Computed values

EI fragmentation LaO + e⁻ → O⁺ + La + 2e⁻ in the gas phase / B2GP-PLYP-D3(BJ)//ωB97X-D3(BJ) (remark: not checked against measurements; includes a large, rough spin-orbit shift; spin-contaminated; an atom's spin-orbit lowering may be too small) / thermochemical threshold at 0 K 21.49 eV
gaseous C7H5O2 (SMILES [O]C(=O)c1ccccc1) / ωB97M-V//ωB97X-D3(BJ) (remark: not checked against measurements) / adiabatic ionization potential with rearrangement of the cation 7.31 eV
non-crystalline In-Ga oxide of metal composition In:Ga = 3:1, O atom (bonded to 1 In and 2 Ga at 1.87 to 2.19 Å), defect-free quenched configuration #3 / r2SCAN with semicore states (remark: such values missed their lab check; a learned potential made the glass) / electric quadrupole coupling constant C_Q of the O-17 nucleus -4.00 MHz
Si, Ta in an interstitial position / HSE (remark: a lower state may be missing; spin-orbit coupling matters here, and is left out; less sure for a partly filled d or f shell; a charge may not be stable; this method missed its lab check) / double donor level (2+/+) above Ev 0.34 eV / double donor level (2+/+) below Ec 0.80 eV / donor level (+/0) above Ev 0.55 eV / donor level (+/0) below Ec 0.59 eV [measured: Si (Fd-3m): defect level above the valence band = 0.24 eV (for Ta, double donor, interstitial), defect level above the valence band = 0.19 eV (single crystal, for Ta, double donor, interstitial Ta, DLTS), defect level below the conduction band = 0.58 eV (for Ta, donor, probably interstitial), defect level below the conduction band = 0.58 eV (for Ta, donor, interstitial)]
gaseous W(CO)3(N2), name: tricarbonyl(dinitrogen)tungsten / binary-encounter-Bethe (BEB) theory on Hartree-Fock orbitals with an ωB97M-V threshold (remark: not checked against measurements; its ionization threshold is unsure; Hartree-Fock's electronic state may differ from DFT's) / total cross section for ionization by electron impact at 50 eV 15.1 Å² / total cross section for ionization by electron impact at 70 eV 16.4 Å² / total cross section for ionization by electron impact at 100 eV 16.4 Å² / total cross section for ionization by electron impact at 200 eV 13.7 Å² / total cross section for ionization by electron impact at 500 eV 8.36 Å² / total cross section for ionization by electron impact at 1000 eV 5.16 Å²
CH₂ on freestanding 1L-MoS₂, intact molecule, surface coverage 0.72 nm^-2 / r2SCAN+rVV10 / Bader net charge on the adsorbed molecule or its fragments -0.17 e / E_vac(after adsorption) − E_vac(before adsorption) -0.11 eV / absolute Hirshfeld spin moment of the adsorbate 0.00 μB
MoP (202̄5) twin boundary (WC type) / r2SCAN + Landauer transport (remark: this method missed its lab check on pure metals' clean boundaries; a lower structure may exist; may depend on the cell's size; may not be converged) / area-normalized resistance 1.91 fΩ m² / ⟨R⟩, average electron reflection probability 58.0 % / areal Landauer conductance 0.3043 ×10¹⁵ S/m²
bixbyite In₂O₃ (Ia3̄), complex formed by an O interstitial and Si substituting for In, charge 0, spin 1/2, on the In site with 6 O at a mean 2.19 Å, about C1 symmetry, nucleus: O with 3 In at 2.07 to 2.25 Å and 1 O at 2.09 Å, part of the defect and with the most spin / DD-PBE0 on HSE06 geometries (remark: this charge is never the stable one) / isotropic hyperfine parameter a for ¹⁷O -57.3 MHz / anisotropic ¹⁷O hyperfine coupling constant b (A∥ = a + 2b) -110 MHz / ¹⁷O quadrupolar coupling constant CQ -8.39 MHz / N↑ − N↓ in the atom's Voronoi cell 0.681 electrons
tetragonal CuAl₂ (I4/mcm), vacancies created by randomly removing Al atoms, c = 6.2/100 per lattice site, or 9% relative to Al sites only / GGA-PBEsol / volumetric mass density 4.40 g/cm³ / volume change relative to the perfect crystal with the same number of lattice sites (uncertainty at least 0.5 percentage points) -2.4 %
(101) surface of α-cristobalite SiO₂ with 4.9 Q³ silanols/nm², band of the bend of OH bonded to Hf and Si (mixed with the bend of OH bonded to Si; motion of the slab's own bonds; 2 modes per cell) at the reacting site after the step Hf-O-H* + SiH3(NiPr2) → Hf-O-SiH3* + HNiPr2 (earlier: HfCl4 binds at O-H and loses Cl as HCl, then H2O replaces the grafted group's Cl with OH, releasing HCl (three times)), supercell cross-section 1.6 nm² / r2SCAN+rVV10 (remark: such values missed their lab check in r2SCAN+rVV10; the product may have lower forms) / min. harmonic freq. in the band 993 cm⁻¹ / max. harmonic freq. in the band 1012 cm⁻¹ / harmonic vibrational wavenumber for light polarised along the surface normal 996 cm⁻¹ / harmonic vibrational wavenumber for polarisation in the surface plane 1006 cm⁻¹
hydrogenated amorphous silicon carbonitride (SiCN:H) with 21% H (modelled as Si46N32C26H28), reaction Si-C + NH3 → Si-NH2 + H-C of one molecule with one Si-C bond, at one 1.96 Å bond picked for a low transition state, with the attacked Si bonded to 1 H and 3 C, and the leaving C to 4 Si at angles of 87°, 99° and 117° to the bond / r2SCAN+rVV10 (remark: not checked against measurements; the glass is a bond-switching model; this glass's gap and easiest reactions may be those of defects) / relative energy ΔE of the reactant complex (free gas + empty glass = 0) -0.33 eV
bare monoclinic HfO2(-111), band of the antisymmetric Hf-O stretch of O bonded to three Hf (mixed with the skeletal bend at Hf bonded to seven O; one mode per cell) at the reacting site after the step HfCl4 → HfCl3* + Cl*, 1.3 nm² cell / GGA-PBEsol (remark: not checked against measurements; the product may have lower forms) / integrated IR absorption intensity per cell, polarised along the surface normal 75 km/mol
non-crystalline In-Zn oxide of metal composition In:Zn = 1:3, nearest metal to an H on metal at an O vacancy holding two H (charge +2) / HSE06 on r2SCAN geometries (remark: such values missed their lab check; a learned potential made the glass) / mean absolute ⁶⁷Zn quadrupolar coupling constant C_Q over 4 sites where that atom is Zn 17.3 MHz / minimum magnitude of the ⁶⁷Zn quadrupolar coupling constant C_Q over 4 sites where that atom is Zn 11.6 MHz / 4-site maximum of the magnitude of C_Q = eQV_zz/h for Zn-67 where the atom in question is Zn 24.9 MHz / 1σ variation over 4 Zn sites in the unsigned ⁶⁷Zn NMR quadrupolar coupling C_Q 5.6 MHz
Ge dangling bond back-bonded to three Si atoms near the SiO₂/relaxed Si₀.₇₅Ge₀.₂₅(001) interface, 0.5 Å into the Si0.75Ge0.25 from interface 2, total charge +1, reaction: Ge-H + H on an anion → bare Ge + H2 / HSE (remark: one path at one site in one model; this method missed its lab check) / forward barrier height 0.41 eV / reverse barrier 0.13 eV / reaction energy, ΔE 0.27 eV
bare (110) face of molybdenum, methanesulfonic acid adsorbed, simulation cell cross-section 1.12 nm² / transition-state theory on optB88-vdW//r2SCAN+rVV10 (remark: not checked against measurements; a lower, reacted state exists) / Arrhenius desorption activation energy of the intact molecule at 250 °C 1.01 eV / decadic logarithm of the molecular desorption rate constant in s⁻¹ at 150 °C 5.2 / decadic logarithm of the molecular desorption rate constant in s⁻¹ at 250 °C 7.5 / decadic logarithm of the molecular desorption rate constant in s⁻¹ at 350 °C 9.1 / decadic logarithm of the molecular desorption rate constant in s⁻¹ at 450 °C 10.2
H/Si(110), neutral C atom on Si's site, periodic surface cell, 1.25 nm² / ωB97M-V//r2SCAN+rVV10 (remark: r2SCAN+rVV10 missed its lab check) / surface segregation energy referenced to layer 6, negative if favored -1.23 eV / ΔE_seg(L6→L2), negative for favourable segregation -0.49 eV / total-energy difference E_3rd layer − E_6th layer -0.12 eV / E_seg, 6th → 4th layer (negative if favorable) -0.04 eV
ZnO:Sr (16.7 cat%), layered hexagonal structure with the layers fixed flat, fully relaxed, single Zn₄₀Sr₈O₄₈ SQS / GGA-PBEsol (remark: not checked against measurements) / energy referenced to the wurtzite polymorph 131.8 meV per formula unit
gaseous IrCp(PH3), name: (cyclopentadienyl)(phosphine)iridium / ωB97M-V//ωB97X-D3(BJ) / Ir 5d character of the excess-electron orbital in the relaxed anion 57 % / C 2p character of the excess-electron orbital in the relaxed anion 25 % / H 1s character of the excess-electron orbital in the relaxed anion 8 % / P 3p character of the excess-electron orbital in the relaxed anion 5 % / contribution from outside the free atoms' occupied shells to the extra electron's orbital in the optimised anion 5 % / root-mean-square (RMS) radius of the orbital occupied by the extra electron in the geometry-optimized anion 1.9 Å
SiI₂⁺ formation from gas-phase SiBrI₂ (e⁻ + SiBrI₂ → SiI₂⁺ + Br + 2e⁻) / CCSD(T)//ωB97X-D3(BJ) (remark: not checked against measurements) / thermochemical threshold at 0 K 10.88 eV
Si(001)-(2×1):H surface with SB steps of the rebonded type, bare only at the reaction site, reaction SiH3CH3(g) → SiH2CH3* + H* (dissociative adsorption) at two neighbouring rebonded atoms at a step's foot (bare Ge and bare Ge), periodic surface cell, 4.73 nm² / RPBE//r2SCAN+rVV10 (remark: not checked against measurements) / adsorption energy before reaction (negative if bound) 0.02 eV / reaction energy relative to the separated reactants -1.39 eV
short-circuited capacitor of tetragonal P4mm PbTiO₃(001) with Ir-terminated IrAl(001) electrodes, ferroelectric thickness 17 cation layers, PbO terminal planes, CsCl-structure IrAl contacts strained to match the film, ideally abrupt interfaces, one domain / spin-polarized r2SCAN+rVV10 on geometries relaxed without spin (remark: the same calculation in HSE06 missed its lab check; the electrode is strained by up to 8.3%; sensitive to the k-mesh) / EC − EF at the interface that the polarisation points away from 0.82 eV / electron SBH at the interface on the head side of the polarization vector 0.82 eV / φBp at the interface where P points from the electrode into the film 1.22 eV / hole Schottky barrier height with polarization pointing toward the interface 1.21 eV
the gas-phase dissociation GaCl2(NH2)⁻ → GaCl2⁻ + NH2 / ωB97M-V//ωB97X-D3(BJ) (remark: not checked against measurements) / ΔE_diss(0 K) 1.70 eV
cubic Pt (Fm3̄m), substitutional S on the Pt site at the (111) intrinsic stacking fault / r²SCAN (remark: not checked against measurements; a lower structure may be missing; may be too low, as whole planes slid) / segregation energy at the site closest to the fault plane (negative = bound) -1.061 eV
a-Si:H supercell of composition H₁₂Si₁₀₈ (hydrogen atomic fraction 10%), one HF molecule / rev-vdW-DF2 on r2SCAN+rVV10 geometries (remark: not checked against measurements; a learned potential made the glass; for the intact gas, which may also react with the glass) / solution energy E_sol at the lowest-energy site (gas-phase reference, negative = bound, median over 5 simulation cells) -0.32 eV
α-AlF3(01-12) at its fivefold site, ligand transfer F* + HCOOH → HCOO* + HF, which hands HCOO to a top Al atom (originally bonded to 5 F), 1.92 nm² cell / transition-state theory on RPBE//r2SCAN+rVV10 (remark: r2SCAN+rVV10 missed its lab check on barriers; a lower path may exist) / log10 k (k in s⁻¹) at 150 °C, starting from the adsorbed state -7.6 / log10 k (k in s⁻¹) at 250 °C, starting from the adsorbed state -3.8 / log10 k (k in s⁻¹) at 350 °C, starting from the adsorbed state -1.1
gas-phase reaction NbBr3 → NbBr2 + Br / a collision-limit estimate on CCSD(T)//PBE0-D3(BJ) (remark: not checked against measurements) / log₁₀ of the upper-bound high-pressure-limit rate coefficient in s⁻¹ at 200 °C -22.6 / log₁₀ of the upper-bound high-pressure-limit rate coefficient in s⁻¹ at 300 °C -15.8 / log₁₀ of the upper-bound high-pressure-limit rate coefficient in s⁻¹ at 400 °C -11.1
bare TiN (100) substrate, Ta atom (bonded to 5 Cl, and to N of the surface) of intact adsorbed TaCl5, surface coverage 0.86 nm⁻² / RPBE ΔSCF on r2SCAN+rVV10 geometries (remark: its lab check passed, but had no case like this; its calibration, in a metal, may not carry over; less sure for a transition metal in a compound) / Ta 4f7/2 binding energy (referenced to the Fermi level, calibrated to one measured line) 24.06 eV
non-crystalline In-Ga oxide of metal composition In:Ga = 1:2, O atom (bonded to 2 In and 2 Ga; to 2 In and 1 Ga without the defect; 2.96 Å from the defect) at interstitial H (charge -1; as a hydroxyl; nearest metals Ga at 2.3 Å, Ga at 2.5 Å, In at 2.7 Å, Ga at 2.9 Å and In at 3.1 Å) / r²SCAN (remark: not checked against measurements; a learned potential made the glass; metals trap two of the electrons, and in HSE06 such forms are almost never as stable as charge +1; without the cell's charged background, about 0.2 eV higher per unit of positive charge; with the core hole its sign may differ) / O 1s XPS binding energy shift (initial-state approximation) referenced to the mean of all O sites in the defect-free film -0.53 eV / initial-state oxygen 1s core-electron binding energy minus that of the same atom without the defect -0.16 eV
layered hexagonal (held flat) Al0.83Sc0.17N with In on 16.7% of the cation sites, stress-free, one quasi-random Al32Sc8In8N48 cell / HSE06 on r2SCAN+rVV10 geometries (remark: this method missed its lab check) / calculated band gap (counting any defect levels) 3.20 eV
gaseous CdCl2⁻, doublet, anion of: cadmium dichloride / ωB97X-D3(BJ) / ZPE 0.035 eV
wurtzite-type Al₀.₆₇Sc₀.₃₃N with indium substituted on 12.5% of the cation sites, fully relaxed, single Al₂₆Sc₁₆In₆N₄₈ SQS / LDA / static dielectric constant in the c-plane, strain-clamped 10.21 / static k value along c at fixed strain 13.89
iridium cluster (n = 2) on a bare GaN(101̄0) substrate, unreacted adsorbed state / GGA-PBEsol (remark: the same calculation in r2SCAN+rVV10 missed its lab check) / energy of the heaped or upright form less the flat-lying form 1.95 eV